Simulation summary

Formula	System	Theory	Remark	Result
Mn at the coincidence interface of Cu(111) with β-Si3N4(0001)	one solute atom per 0.50 nm², matched at 9:1 surface cells, rotated by 0°, Si3N4 strained by -0.3% and -0.3%	DFT (PBEsol)	the same calculation in r2SCAN missed its lab check; an idealized interface, with no sites tried inside the Si3N4; the conductor would break within itself first; the fracture surfaces are metastable	Rice-Wang change in cleavage work per impurity atom (negative when embrittling), impurity left on the Cu side of the cleaved interface 0.50 eV
Cu (fcc) sigma-9 (221)[1-10] symmetric tilt boundary containing Sc	area per solute atom of 0.77 nm²	RPBE	only its sign in r2SCAN was checked against measurements	free-surface minus interface segregation energy per solute atom (Rice-Wang, negative = embrittling), with the solute at its as-cleaved surface site 0.33 eV
substitutional B on the Si sublattice at the (211) twin boundary in C11b WSi2	area per solute atom of 0.85 nm²	r2SCAN meta-GGA	not checked against measurements	ΔW_sep per solute atom (Rice-Wang), solute at the most stable site of either fracture surface, negative for embrittlement 0.88 eV; change in ideal work of separation per area, solute in its most stable free-surface site on either side 0.16 J m⁻²; FS segregation energy of the solute from a substitutional site in bulk WSi2, minimum-energy site on either fracture surface (negative = bound) -0.27 eV
B20 CoSi(001)/TiN(111) CSL heterointerface (Ti-terminated TiN) with interstitial C	one solute per 1.15 nm² of interface, lattice-matched at 6:15 surface cells with a 0° twist, mismatch strain of 1.5% and -2.4% taken up by TiN	RPBE	the same calculation in r2SCAN missed its lab check; an idealized interface, with no sites tried inside the TiN; the interface was relaxed in a higher electronic state; the conductor would break within itself first	Rice-Wang change in work of separation per solute atom, solute on the CoSi fracture surface (negative if embrittling) 1.16 eV